Computed values

r2SCAN on r2SCAN+rVV10 geometries run on a-SiCN:H with 39 at.% H (modeled as Si₃₆N₂₂C₂₈H₅₄), reaction Si-CH3 + H2 → Si-H + CH4 of one molecule with one Si-CH3 bond, at one 1.87 Å bond picked as typical, with the attacked Si bonded to 1 H and 3 C, and the leaving C to 3 H and 1 Si at angles of 105°, 113° and 114° to the bond (remark: not checked against measurements; the glass is a bond-switching model) finished: ΔE(free molecule + empty glass → pre-reaction complex) = -0.05 eV
r2SCAN on HSE06 geometries run on α-quartz GeO₂ in No. 152, V_O-V_O pair, charge +1, spin 1/2, about C1 symmetry, nucleus: O with 2 Ge at 1.73 to 1.76 Å, 3.47 Å from the atom with the most spin (remark: this charge is never the stable one; in a test radical the isotropic part was over 25% off the all-electron value) finished: ¹⁷O A_iso = -29.2 MHz, anisotropic part b of the ¹⁷O hyperfine interaction (A∥ = a_iso + 2b) = -8.33 MHz